ordered Ge2.5Si1.5C3 in Cm, (001)-plane biaxial strain: +2%, cell clamped out of plane by PET-OMat-S (machine-learned potential) -> strain energy 10.97 meV atom⁻¹, average in-plane normal stress (+ tensile, − compressive) 6.473 GPa
CdS in R3m, -1.5% strain applied along the [1-100] axis by Stillinger-Weber (force field) -> strain energy 1.878 meV atom⁻¹, uniaxial stress (+ tensile, − compressive) -1.605 GPa